Calculated properties

We ran HSE06 hybrid DFT on a defect pair of Si on the La site and the H interstitial in hexagonal La2O3 (charge +1, spin 1/2, about C1 symmetry, nucleus: La with 7 O at 2.34 to 2.75 Å, 6.74 Å from the atom with the most spin) (remark: hardly checked against measurements for such a metal; this charge is never the stable one; probably depends on the cell's size; the orbital term is left out, and may be large; the isotropic part lacks core polarization) and found that its isotropic HFCC for lanthanum-139 is 24.5 MHz and its anisotropic ¹³⁹La hyperfine coupling constant b (A∥ = a + 2b) is -0.38 MHz.
We ran PBEsol on HSE06 geometries on a defect pair of Cl on the O site and La on the Zr site in monoclinic ZrO2 (charge -1, spin 1/2, on the O site with 3 Zr at a mean 2.09 Å, about C1 symmetry, nucleus: La with 6 O at 2.24 to 2.47 Å and 1 Cl at 2.78 Å, part of the defect, 3.66 Å from the atom with the most spin) (remark: hardly checked against measurements for such a metal; the isotropic part lacks core polarization) and found that its isotropic HFCC for lanthanum-139 is -2.44 MHz and its anisotropic ¹³⁹La hyperfine coupling constant b (A∥ = a + 2b) is 0.96 MHz.